With HSE06 (partly with r²SCAN force constants) + T-matrix and Boltzmann transport, we obtain for the point defect N_O in wurtzite ZnO (P63mc) (q = -1, n_def = 1 × 10²⁰ cm⁻³, no scattering by free carriers) (remark: the same calculation in r2SCAN missed its lab check on dopants that give free carriers; the defect's scattering is probably a little low) a lattice thermal conductivity at 300 K (perpendicular to c) of 50.7 W/(m K) and a lattice thermal conductivity at 300 K (along c) of 51.9 W/(m K).